First-principles data

HSE06 hybrid DFT predicts that WOs2Zn in Fm-3m has a mass density of 18.31 g/cm³. r2SCAN meta-GGA gives Ta4CN3 in P-6m2, #187 a mass density of 14.78 g/cm³, an E_compound − E_competing phases of 100 meV atom⁻¹, a cohesive energy Ec of 7.78 eV atom⁻¹ and a density of states at the Fermi level of 0.44 per eV per atom.